Task: estimate the r2SCAN+DMFT at 600 K with a fixed double counting result for Fe₄CoSiB₂ (I4/mcm).
Answer: relative resistivity variation (assumed scattering rate 1/τ → 0.1/τ) 14 % and electronic thermal conductivity κ_e in the paramagnetic state at 600 K from DMFT 11.8 W m-1 K-1

Task: estimate the r2SCAN, with independent particles result for YZr3N4 (R-3m).
Answer: imaginary part of the film's refractive index at 365 nm 0.44 and index of refraction of the film at 365 nm 1.72

Q: What does Boltzmann equation in r2SCAN+U give for PdMoO₄ (P1̄)?
A: The relative coherence contribution to the lattice thermal conductivity at 300 K (r2SCAN+U) is 2.19 %, the lattice thermal conductivity anisotropy κ_max/κ_min at 300 K (r2SCAN+U, BTE) is 2.71, the lattice thermal conductivity along the least conductive direction at 300 K (BTE, r2SCAN+U) is 5.91 W m-1 K-1, the mean fractional phonon linewidth ⟨Γ/ω⟩ at T = 300 K from r²SCAN+U is 1.4 % and the r2SCAN+U BTE lattice thermal conductivity κ_lat at 300 K, averaged over x, y and z is 12.12 W m-1 K-1.

Task: estimate the DFT-r2SCAN result for TiCd (P4/nmm).
Answer: ρ 7.08 g/cm³, energy relative to competing phases -8 meV atom⁻¹, cohesion energy 2.95 eV atom⁻¹ and N(E_F) 0.58 per eV per atom